Simulation summary

Formula, Space group, Functional, "Orbital moments (spins along c, V) [μB]", "Orbital moments (spins along c, Cu) [μB]", "Orbital moments (spins along b, V) [μB]", "Orbital moments (spins along b, Cu) [μB]"
ScVCu4Al2, P4/mmm, r2SCAN + spin-orbit coupling, -0.028, 0.002, -0.022, 0.003